DFT results

At the DFT-r2SCAN level, the zirconium platinum carbide Zr₄PtC₂ (Cmcm) shows a plasma frequency of 3.28 eV, a rms Fermi velocity of 4.06 ×10⁵ m/s, a resistivity times mean free path of 19.6 ×10⁻¹⁶ Ω m², a lowest plasma frequency of 1.66 eV, a highest plasma frequency of 4.86 eV and a resistivity times mean free path along best axis of 9.38 ×10⁻¹⁶ Ω m².
At the DFT-r2SCAN level, the vanadium cobalt phosphide VCoP (Pnma) shows a plasma frequency of 0.38 eV, a rms Fermi velocity of 1.10 ×10⁵ m/s, a resistivity times mean free path of 416 ×10⁻¹⁶ Ω m², a lowest plasma frequency of 0.26 eV, a highest plasma frequency of 0.50 eV and a resistivity times mean free path along best axis of 258 ×10⁻¹⁶ Ω m².
At the DFT-r2SCAN level, the magnesium rhodium germanide Mg₂RhGe₂ (C2/m) shows a plasma frequency of 4.60 eV, a rms Fermi velocity of 7.39 ×10⁵ m/s, a resistivity times mean free path of 18.1 ×10⁻¹⁶ Ω m², a lowest plasma frequency of 3.41 eV, a highest plasma frequency of 5.79 eV and a resistivity times mean free path along best axis of 11.9 ×10⁻¹⁶ Ω m².
According to DFT-r2SCAN, Cu3Au-type Ir₃Ti has a plasma frequency of 5.88 eV, a rms Fermi velocity of 5.28 ×10⁵ m/s and a resistivity times mean free path of 8.13 ×10⁻¹⁶ Ω m².